Calculated properties

r²SCAN+U run on Sr2MnAsO6 in I4/m finished: average Sr Bader charge = 1.63 e, average Mn Bader charge = 1.85 e, average As Bader charge = 2.85 e, average O Bader charge = -1.33 e
r2SCAN run on Li3(NH2)2I in Cmc2_1 finished: average Li Bader charge = 0.89 e, average N Bader charge = -1.55 e, average H Bader charge = 0.33 e, average I Bader charge = -0.86 e